With LAK + Boltzmann transport with a constant mean free path, we obtain for YCu2Sn2 (P4/nmm) (r2SCAN structure) (remark: the same calculation in r2SCAN missed its lab check) an apparent carrier density from the size of the mean Hall coefficient at 295 K of 2.20 ×10²² cm⁻³ and a Hall mobility at 295 K per nm of mean free path of 1.74 cm²/(V s).
Calculations on bis(ethylcyclopentadienyl)ruthenium adsorbed on unpassivated a-Al2O3 slab without adsorbates (1.11 nm² cell) with transition-state theory on r2SCAN+rVV10 (remark: includes a rearrangement of the surface; one patch of a glass that a learned potential made) yield a Arrhenius activation energy of molecular desorption (250 °C) of 1.50 eV, a log10 of the prefactor of molecular desorption in s⁻¹ (250 °C) of 18.4, a log10 of the rate constant of molecular desorption in s⁻¹ (150 °C) of 0.5, a log10 of the rate constant of molecular desorption in s⁻¹ (250 °C) of 4.0, a log10 of the rate constant of molecular desorption in s⁻¹ (350 °C) of 6.3 and a log10 of the rate constant of molecular desorption in s⁻¹ (450 °C) of 7.9.
Calculations on an H atom (neighbours Ga at 1.57 Å (which has 3 O), Zn at 1.87 Å (2 O); nearest O at 2.83 and 2.83 Å; H at 2.24 Å) at an O vacancy holding two H (charge 0; as two H on metals; the missing O was bonded to 2 Ga and 1 Zn; nearest metals Zn at 1.7 Å, Ga at 2.0 Å, Ga at 2.7 Å, Zn at 2.8 Å and Zn at 3.5 Å) in InGaZnO4 in a low-density amorphous state at 5.24 g/cm³ with r2SCAN (remark: such values missed their lab check, which had only other elements; a learned potential made the glass; includes a lasting rearrangement of the glass) yield a quadrupole coupling C_Q of ²H of 0.077 MHz and a field-gradient asymmetry η of 0.24.
Calculations on the SiH2Cl2 adsorption complex on clean Pt(111) (coverage 0.94 per nm², reacted: split into SiCl2 (on Pt) and 2 × H (on Pt), 2 Si-H bonds opened) with rev-vdW-DF2 yield a shortest bond from adsorbate Si to surface Pt of 2.30 Å.
Calculations on the etch step (*O)SiF3 + HF(g) → *OH + SiF4(g) (HF breaking the last Si-O back bond, with a neighbouring group of the surface as the proton's relay; once the site has reacted with 1 HF) on amorphous SiO2 with 4.1 OH per nm² (at a site where one Si atom starts bonded to F at 1.56, F at 1.57, F at 1.57, O at 1.59 Å, 1.45 nm² cell) with r2SCAN+rVV10 (remark: one patch of a glass that a learned potential made; one site of one small amorphous model; the surface is metastable, as it has a lower form) yield a length of the new O-H bond in the product (shorter of two) of 0.96 Å and a length of the new O-H bond in the product (longer of two) of 0.96 Å.
With HSE06, we obtain for a stack of monoclinic ZrO2(010) between TiN(001) electrodes with 5.5 more O per nm² (interface 2) (remark: one small model of the interface; this method failed its lab check on electron barriers) a hole barrier from the Fermi level to the oxide's VBM of 3.40 eV.
Calculations on the aqueous species Ce(C2H4NO2)(OH)(H2O)5⁺ (distorted dodecahedral, doublet, ligand bound by 1 amine N and 1 carboxyl O; ligand, in any protonation state: glycinate) with B3LYP-D4/C-PCM with no outer waters yield a bond length from Ce to the ligand's carboxyl O of 2.464 Å, a bond length from Ce to the ligand's amine N of 2.683 Å, a bond length from Ce to hydroxide of 2.260 Å, a shortest bond length from Ce to water of 2.611 Å and a longest bond length from Ce to water of 2.698 Å.
With r2SCAN, we obtain for near-interfacial V_O defect containing 2 added H atoms, a-Al2O3 on a-InGaZnO4 (0.6 Å into the amorphous Al2O3 from interface 1) (remark: one site in one model; a lower structure may be missing; the passivant doesn't stay bonded at the defect; not checked against measurements) a binding energy (positive if bound) relative to 2 free H atoms (Fermi level at the VBM of amorphous InGaZnO4) of 8.23 eV, a binding energy (positive if bound) relative to 2 free H atoms (Fermi level at mid-gap of amorphous InGaZnO4) of 6.72 eV and a binding energy (positive if bound) relative to 2 free H atoms (Fermi level at the CBM of amorphous InGaZnO4) of 5.21 eV.
With r2SCAN-D4//ωB97X-D3(BJ), we obtain for CHF2⁻ formation from CF3CHFCHF2 by gas-phase DEA with loss of neutral CF3CHF (parent molecule: 1,1,1,2,3,3-hexafluoropropane) (remark: not checked against measurements) a thermochemical threshold energy at 0 K of 3.05 eV.
With PBEsol, we obtain for Co_Al at the Σ3 (111)[1-10] STGB in CsCl-type RuAl (one solute atom per 0.62 nm²) (remark: not checked against measurements) a segregation energy from a substitutional site in bulk RuAl (negative if bound) (most stable site) of -0.24 eV.
Calculations on the reaction [C7H5O]* + Ru(EtCp)2 → EtCp* + [C7H5O]Ru(EtCp)* (Ru(EtCp)2 = bis(ethylcyclopentadienyl)ruthenium) at a full inhibitor layer of benzaldehyde (bound by benzaldehyde → C7H5O* + ½ H2; 2.5 per nm²), less one molecule per cell, on bare (0001) face of ruthenium (1.57 nm² cell, gas at 10 Pa) with transition-state theory on optB88-vdW//r2SCAN+rVV10 (remark: not checked against measurements; with estimated vibrations) yield a log10 of the rate constant of the reaction from the adsorbed state in s⁻¹ (250 °C) of -13.7.
With r2SCAN, we obtain for vacancy-trapped nitrogen in molybdenum (Mo) (Im-3m) (N next to 5 Mo, including the vacancy's formation, N taken from N2 gas) (remark: not checked against measurements) a solution energy (without zero-point energy) of 1.68 eV and a solution energy (with zero-point energy) of 1.70 eV.
With scalar-relativistic PBE0, we obtain for the lithium–sodium neutral-atom pair in isolation (lowest electronic state found, head-on collision, by centre-of-mass energy) (remark: not checked against measurements) a distance of closest approach (at 1000 eV) of 0.1811 Å and a distance of closest approach (at 3000 eV) of 0.0927 Å.
With LDA, we obtain for antipolar HfO2, orthorhombic, SG 61 (Pbca) (clamped to the polar phase's (001) plane at -3% biaxial strain, in its own lowest orientation) (remark: not checked against measurements) a shortest edge of the pseudocubic cell of 4.828 Å, a middle edge of the pseudocubic cell of 5.027 Å and a longest edge of the pseudocubic cell of 5.219 Å.
With HSE06, we obtain for C_P point defect in unsupported 1L black phosphorus (remark: such values missed their lab check) a transition level above valence band (0/-1) of 1.01 eV, a transition level below conduction band (0/-1) of 0.59 eV and a transition level relative to the vacuum level (0/-1) of -4.45 eV.
Calculations on the gas-phase reaction Ir(C5Me5)(CO)2 + H2 → IrH(CO)2 + C5Me5H with transition-state theory on PBE0-D3(BJ) (remark: not checked against measurements; the saddle lies below the separated products; oxidative addition wasn't searched) yield a log10 of the rate per molecule in s⁻¹ under 100 Pa of the co-reactant (200 °C) of -12.9, a log10 of the rate per molecule in s⁻¹ under 100 Pa of the co-reactant (300 °C) of -9.2 and a log10 of the rate per molecule in s⁻¹ under 100 Pa of the co-reactant (400 °C) of -7.3.
Calculations on the gas-phase dissociation AsOF2⁺ → AsF2⁺ + O with ωB97M-V//ωB97X-D3(BJ) (remark: not checked against measurements) yield a dissociation energy at 0 K of 1.30 eV.
With unimolecular rate theory on ωB97M(2)//PBE0-D3(BJ), we obtain for gaseous Si(CH3)3(N(C(CH3)(NCH(CH3)2))(CH(CH3)2)) (10 Pa in 100 Pa of N2) (remark: the same calculation in ωB97M-V missed its lab check on main-group rates; faster routes may be missing) a log10 of an upper bound on the total one-step unimolecular decomposition rate in s⁻¹ (100 °C) of -21.0, a log10 of an upper bound on the total one-step unimolecular decomposition rate in s⁻¹ (200 °C) of -13.7, a log10 of an upper bound on the total one-step unimolecular decomposition rate in s⁻¹ (300 °C) of -8.3, a log10 of an upper bound on the total one-step unimolecular decomposition rate in s⁻¹ (400 °C) of -4.0 and a temperature at which an upper bound on the total one-step unimolecular decomposition rate reaches 0.01 s⁻¹ of 460 °C.
Calculations on one H substituting for O in amorphous In2O3 (mean over sites, Fermi level at the conduction band minimum, against ½O2 and ½H2) with HSE06 (relaxed in HSE06) (remark: a learned potential made the glass; not checked against measurements) yield a formation energy (charge +1) of 2.44 eV.
With transition-state theory on r2SCAN+rVV10, we obtain for the reaction H* + H* → H2(g) (recombinative desorption) at two neighbouring rebonded atoms at a step's foot (Si-H and Si-H) on otherwise chlorine-terminated Si(001) 2x1 surface with rebonded SB-type steps (4.73 nm² cell) (remark: this method missed its lab check on barriers) a log10 of the rate constant of crossing the barrier in s⁻¹ (400 °C) of -3.2, a log10 of the rate constant of crossing the barrier in s⁻¹ (600 °C) of 0.8, a log10 of the rate constant of crossing the barrier in s⁻¹ (800 °C) of 3.4 and a log10 of the rate constant of crossing the barrier in s⁻¹ (1000 °C) of 5.1.
With B3LYP-D4/C-PCM, we obtain for the first transition state in the aqueous cleavage of the Ta-O bond of TaO(OH)2-OTaO(OH)2 (a cluster model of Ta2O5) by acetic acid (3 further explicit waters, etchant at 1 mol/L, a path on which the metal first binds the new group; at this point: Ta-O forms) a Ta-O distance (bond to the leaving group) of 1.923 Å, a magnitude of the imaginary frequency of 34 cm-1, a Ta-O distance (forming bond) of 3.224 Å and an angle between the forming bond and the bond to the leaving group of 70 degrees.
With r2SCAN, we obtain for a Ga atom (bonded to 4 O; 3.60 Å from the defect) at an O vacancy (charge 0; the missing O was bonded to 3 Ga; nearest metals Ga at 1.5 Å, Ga at 1.6 Å, Ga at 2.5 Å, Ga at 3.3 Å and Ga at 3.3 Å) in amorphous Ga2O3 (remark: not checked against measurements; a learned potential made the glass; with the core hole its sign may differ) an initial-state Ga 1s binding-energy shift (relative to its element's mean in the defect-free film) of 0.10 eV and an initial-state Ga 1s binding-energy shift (relative to the same atom without the defect) of -0.11 eV.
With LC-ωPBE-D3(BJ)/SMD//B3LYP-D4, we obtain for the aqueous cleavage of the In-N bond of [In(OH)3-NH2]⁻ (a cluster model of InN in an alkali) by water (3 further explicit waters, in pure water, hydrolysis) (remark: this method missed its lab check; includes the metal's uptake of water; the metal may hold too few waters) a Gibbs energy of the reactant complex relative to the separated reactants (25 °C) of -59.0 kJ/mol, a Gibbs energy of the transition state relative to the separated reactants (In-N breaks, 25 °C) of -30.4 kJ/mol and a Gibbs energy of the product complex relative to the separated reactants (25 °C) of -35.7 kJ/mol.
With r2SCAN, we obtain for the Σ7 (321)[-111] symmetric tilt grain boundary in bcc W (pulled along its normal at 0 K with the lateral lattice held, 60-site bicrystal 5.5 Å across at its narrowest with boundaries 13 Å apart, 450 eV cutoff, strain counted from the clean bicrystal's length, tension positive) (remark: not fully relaxed) a normal stress (at 12% strain) of 18.4 GPa.